Computed values

crystal; system; method; remark; result
a free-standing (101) film of 8 cation layers cut from polar orthorhombic (Pca21) ZrO2; polar axis c, with 3 NH3 taken up on each face per 37 Å² cell; r2SCAN on r2SCAN+rVV10 geometries; "not checked against measurements; includes the effect of the field from its faces' net charge; the bare film is only metastable; it may have no barrier to the lower form; only metastable"; E_ads per NH3 on the clean slab (negative if exothermic) -1.002 eV
freestanding (011)-oriented Hf0.5Zr0.5O2 thin film 8 cation layers thick, cut from the ferroelectric orthorhombic Pca2_1 phase; polarization along c, alternating Hf and Zr planes, 2 O per 37 Å² cell on each surface replaced by 2 F each; one-shot HSE06 on r2SCAN+rVV10 orbitals and geometries; "not checked against measurements; includes the effect of the field from its faces' net charge; the bare film is only metastable"; ΔE per O → 2 F exchange vs. the bare slab (HF in, H2O out, negative if favorable) -2.294 eV
a free-standing (011) film of 8 cation layers cut from polar orthorhombic (Pca21) HfO2; polar axis c, 1×2 cell, with 3 × (OH⁻ added on the positive face and H⁺ added on the negative face) per 74 Å² cell; r2SCAN on r2SCAN+rVV10 geometries; "not checked against measurements; includes the effect of the field from its faces' net charge; the bare film is only metastable; it may have no barrier to the lower form; only metastable"; adsorption energy ΔE_ads of H2O on the bare slab, normalized per pair of surface charges added (negative if stabilizing) -2.445 eV